Task: estimate the MACE-MPA-0 (machine-learned potential) result for a neutral In vacancy in a sheet of InSiS3 (30-atom cell, from the pure elements).
Answer: ΔE<sub>f</sub> 0.98 eV